Calculated properties

delafossite SmCuO2, T = 600 K
functional: r2SCAN
median free path (heat carriers): 33 nm
median speed (heat carriers): 2.9 km/s
median lifetime (heat carriers): 10 ps

Al5 As3 Se3 [Pmm2], T = 300 K
functional: r2SCAN
median free path (heat carriers): 110 nm
median speed (heat carriers): 2.3 km/s
median lifetime (heat carriers): 46 ps

wurtzite boron monoarsenide [P63mc], T = 600 K
functional: r2SCAN
median free path (heat carriers): 310 nm
median speed (heat carriers): 3.4 km/s
median lifetime (heat carriers): 80 ps

rubidium magnesium hydride Rb4Mg3H10 [Cmce], T = 300 K
functional: r2SCAN
median free path (heat carriers): 29 nm
median speed (heat carriers): 2.0 km/s
median lifetime (heat carriers): 15 ps